r2SCAN predicts that the 11 non-hydroxyl O atoms (those within 4 Å of the defect) at interstitial H (charge -1; as a hydroxyl; nearest metals Ga at 2.4 Å, In at 2.5 Å, In at 2.7 Å, In at 2.9 Å and In at 3.1 Å) in InGaZnO4 with an amorphous structure (remark: not checked against measurements; a learned potential made the glass; metals trap two of the electrons, and in HSE06 such forms are almost never as stable as charge +1; includes a lasting rearrangement of the glass; without the cell's charged background, about 0.2 eV higher per unit of positive charge) has a mean initial-state O 1s binding-energy shift (relative to the same atoms without the defect) of 0.10 eV.